{"formula": "Ir thermal ALD (CpIr(C2H4)2/purge/O2/purge/CH3OH/purge) on Ir(111)", "case": "doses: 10 Pa for 2 s then 100 Pa for 10 s then 100 Pa for 10 s, with 5 s purges", "xc": "a mean-field microkinetic model on rev-vdW-DF2 (worse than guessing on published processes)", "remark": "this model missed its lab check; the model has no sink for the precursor's carbon, so any that stays limits growth; self-limited growth; not yet steady", "net per-cycle Ir growth at 200 °C [atoms/nm²]": 0.25}